Computed values

* Ta(NMe2)5 adsorbed on hydroxylated monoclinic HfO2(001), with 7.6 bridging OH per nm², coverage 0.95 × 10¹⁴ cm⁻², molecular state: r2SCAN+rVV10 (remark: not checked against measurements) ΔE_ads (negative means binding) -1.21 eV
* amorphous indium gallium oxide with an atomic In:Ga ratio of 1:1, O atom (bonded to 2 In and 2 Ga; 3.00 Å from the defect) at interstitial H (charge -1; as a hydroxyl; nearest metals In at 2.4 Å, Ga at 2.6 Å, In at 2.8 Å, Ga at 3.1 Å and Ga at 3.3 Å): HSE06 on r2SCAN geometries (remark: such values missed their lab check; a learned potential made the glass; metals trap two of the electrons, and in HSE06 such forms are almost never as stable as charge +1) oxygen-17 quadrupolar coupling C_Q -2.70 MHz
* amorphous In-Ga-Zn oxide (In:Ga:Zn = 5:1:6), Zn atom (bonded to 5 O; 2.80 Å from the defect) at an O vacancy holding one H (charge +1; as H on metal; the missing O was bonded to 1 In and 2 Zn; nearest metals Zn at 1.9 Å, Zn at 2.0 Å, In at 2.3 Å, Zn at 2.8 Å and Zn at 3.1 Å): HSE06 on r2SCAN geometries (remark: such values missed their lab check; a learned potential made the glass; includes a lasting rearrangement of the glass; the sign means little, as η is near 1) electric quadrupole interaction constant C_Q(⁶⁷Zn) -23.1 MHz
* α-cristobalite SiO₂(101) slab with single (Q3) silanols at a coverage of 4.9 nm⁻², C atom (bonded to 3 H and C; one of 6 alike) of intact adsorbed Ga(iPr)3, adsorption density 0.61 nm⁻²: r2SCAN+rVV10 shortest C–H bond length 1.09 Å, longest C–H bond length 1.10 Å, C–C bond length 1.53 Å, z coordinate relative to the highest non-hydrogen atom of the slab without adsorbate 1.3 Å
* cubic Mg₃CdTe₄ (#215), magnesium-site tantalum, ordered phase of the alloy: hybrid DFT (HSE06) zero-phonon line (ZPL) for electron capture at q = +2 2.08 eV, relaxation energy E_rel (electron capture, initial charge +2) 0.27 eV, avg. phonon energy (e⁻ capture at q = +2) 24 meV, lower bound on the HR factor for electron capture at charge +2 11.4, classical energy barrier to non-radiative electron capture by the defect in charge state +2 3.05 eV, peak photon energy emitted if electron capture by the +2 charge state is radiative 1.81 eV
* pseudomorphic Si₀.₅Ge₀.₅/Si(001), Si atom (bonded to 1 H at 1.57 Å, 2 Si at 2.33 Å and 1 Ge at 2.37 Å; bonded to the added H; 7.5 Å into the Si0.5Ge0.5 from the interface) at interstitial H (charge +1; 8.3 Å into the Si0.5Ge0.5 from the interface) in a stack: hybrid DFT (HSE06) (remark: one small model of the interface) ground-state intrinsic atomic orbital (IAO) charge on the silicon atom 0.21 e
* polar orthorhombic (Pca21) ZrO2 with In on 6.25% of the cation sites and compensating vacancies on 1.56% of the O sites, (001) film at +2% biaxial strain, one quasi-random Zr30In2O63 cell, lowest unconstrained path found for polarization reversal in 32 formula units: DFT (PBEsol) (remark: not checked against measurements; the path passes a structure below both polar states; the saddle is unconfirmed) barrier height for polarization switching 6.0 meV per formula unit
* cubic RhAl (#221), rhodium-site tungsten, element-rich limits at μi = μi(pure element) or where a vacancy formation energy reaches zero, other compounds neglected: DFT (r2SCAN) (remark: not checked against measurements) defect formation energy of dissolved W, Rh-rich chemical potentials, bulk W reference 2.97 eV, defect formation energy of dissolved W, Al-rich chemical potentials, bulk W reference 1.19 eV
* pristine TiN(100), surface Ti atom (bonded to 5 N, and to O of the adsorbate; level with the adsorbate-free surface's top heavy atom) beside intact adsorbed WOCl4, adsorption density 0.86 nm⁻²: PBEsol ΔSCF on r2SCAN+rVV10 geometries (remark: its lab check passed, but had no case like this) EB(Ti 2p3/2) − EB(substrate Ti 2p3/2) 0.22 eV
* OC(O)CCO(ads) on Ir(100): rev-vdW-DF2 (remark: this method missed its lab check) ΔE_form with H₂O, CH₄ and H₂ gases as the energy reference 4.52 eV
* thermal ALD of HfSi on Si-terminated HfSi(210) (axes b < c < a) from Hf(CH3O)(MeCp)2(CH3), then SiHCl3, then H2, doses: 10 Pa for 2 s then 100 Pa for 10 s then 100 Pa for 10 s, with 5 s purges: a mean-field microkinetic model on r2SCAN+rVV10//rev-vdW-DF2 (worse than guessing on published processes) (remark: this model missed its lab check; the model has no sink for the precursor's carbon, so any that stays limits growth; some by-products' volatility is assumed; no growth of HfSi, with solid HfO2 favoured; that may be false, as this functional puts deposition too far uphill; the amount may depend on the film's assumed reach) net Hf atom uptake per ALD cycle at 300 °C 0.00 atoms/nm², net Si atom uptake per ALD cycle at 300 °C 0.00 atoms/nm²
* AlN, aluminum-site gallium next to a nitrogen interstitial, Cs geometry, charge q = +1: HSE06 at r2SCAN's lattice N–N bond length at the defect 1.259 Å